the gas-phase dissociation Hnacnac → CH3NHC(CH2)CHC(CH3)NCH3 + H, parent molecule: N,N'-dimethyl-2,4-pentanediimine (enamine) / r2SCAN-D4//ωB97X-D3(BJ) (remark: not checked against measurements) / bond dissociation energy at 0 K: 3.51 eV
an O vacancy near the interface of amorphous Al2O3 on amorphous InGaZn4O7, 2.6 Å into the amorphous InGaZn4O7 from interface 2, total charge 0, reaction: the O vacancy + H2 → 2 H on its cations / HISS + transition-state theory with a kT/h prefactor (remark: one path at one site in one model; not checked against measurements) / log10 of the zero-point-corrected reverse rate per second (at 125 °C): -6.0 / log10 of the zero-point-corrected reverse rate per second (at 400 °C): 2.0
isolated neutral O–Y atom pair, lowest-energy state found, ratio of the interatomic potential to the unscreened nuclear repulsion / scalar-relativistic r2SCAN (remark: not checked against measurements) / screening function (0.45 Å apart): 0.0884 / screening function (0.5 Å apart): 0.0732 / screening function (0.6 Å apart): 0.0508 / screening function (0.7 Å apart): 0.0343 / screening function (0.8 Å apart): 0.0223 / screening function (0.9 Å apart): 0.0141
perovskite phase of NaTaO3, Pnma (No. 62), zero-stress lattice, pseudocubic setting a ≤ b ≤ c, mechanically clamped single domain at 0 K / DFT-LDA (remark: the same calculation in r2SCAN+rVV10 missed its lab check; the soft mode is very sensitive to the pseudopotentials) / static permittivity along a: 110 / static permittivity along b: 110 / static permittivity along c: 116
gas-phase dissociation Si(vinyl)F3 → Si(vinyl)F2 + F / ωB97M-V//ωB97X-D3(BJ) (remark: not checked against measurements) / bond dissociation energy at 0 K: 7.04 eV
a-HfO2/a-In3GaZn2O8 stack, O vacancy (charge 0; 1.6 Å into the amorphous In3GaZn2O8 from the interface; nearest its centre are Zn at 1.9 Å, In at 2.2 Å and In at 2.2 Å) in a stack / PBEsol on HSE06 geometries (remark: atoms' shifts narrowly missed their lab check; one small model of the interface) / initial-state Ga 2p binding-energy shift caused by the defect (one atom 3.1 Å from the defect's centre): 0.26 eV / initial-state O 1s binding-energy shift caused by the defect (one atom 3.3 Å from the defect's centre): 0.06 eV / initial-state O 1s binding-energy shift caused by the defect (mean over 2 atoms 3.4 Å from the defect's centre): 0.02 eV / initial-state Hf 4f binding-energy shift caused by the defect (one atom 3.7 Å from the defect's centre): 0.17 eV
gas-phase reaction between VOCl3 and NH3 yielding the addition product V(NH2)(OH)Cl3 / PW6B95-D3(BJ)//ωB97X-D3(BJ) (remark: not checked against measurements) / activation enthalpy at 298 K (from separated reactants, singlet path): 163.7 kJ/mol
tetragonal-phase (P4mm) BaTiO3(001) with SrO-terminated SrRuO3(001) top and bottom contacts shorted together, 21 cation planes thick, ending in TiO2, cubic perovskite SrRuO3 strained to fit the film, abrupt single-domain model, planes counted from the interface that the polarization points away from / r2SCAN+rVV10 (remark: not checked against measurements) / mean cation Bader charge in cation plane 13: 2.30 e / mean cation Bader charge in cation plane 14: 1.56 e / mean cation Bader charge in cation plane 15: 2.30 e / mean cation Bader charge in cation plane 16: 1.56 e / mean cation Bader charge in cation plane 17: 2.30 e / mean cation Bader charge in cation plane 18: 1.56 e